Calculated properties

DFT-r2SCAN predicts that ordered Ag₂Te₀.₅Se₂.₅ [No. 87] has a heat of formation of -0.08 eV per atom.
DFT-HSE06 predicts that ordered Hf₀.₂₅Zr₀.₇₅CoNiZn [No. 215] (remark: doubtful: it includes the strain energy of another functional's geometry) has a heat of formation of -0.18 eV per atom.